compound & symmetry & method & ΔH$_{f}$ [eV per atom] \\
\hline
Na$_{7}$Li$_{2}$Ca$_{3}$O$_{4}$ & P$\bar{3}$m1 & DFT-r2SCAN & -1.48 \\
LiMg$_{2}$Ga$_{2}$ & P4/m & DFT-r2SCAN & -0.17 \\
LiYTe$_{2}$ & P$\bar{3}$m1 & DFT-r2SCAN & -1.54 \\
LiPtIn2 & Fm-3m & DFT-r2SCAN & -0.59 \\
CaHgCl$_{4}$ & I4$_{1}$/a & r2SCAN+rVV10 & -1.80 \\
Li3Ir & Fm-3m & DFT-PBE & 0.05 \\
AgNbS$_{2}$ & R3m & DFT-r2SCAN & -0.90 \\
Th$_{2}$CN & R$\bar{3}$m & DFT-PBE & -0.93 \\
K$_{2}$Ta$_{4}$O$_{11}$ & R$\bar{3}$c & DFT-r2SCAN & -3.02 \\
NaGaTeSe & Cc & r2SCAN+rVV10 & -0.84 \\
BiICl$_{2}$ & Pnma & r2SCAN+D3 & -0.93 \\
AuScTe & R$\bar{3}$m & DFT-r2SCAN & -0.88 \\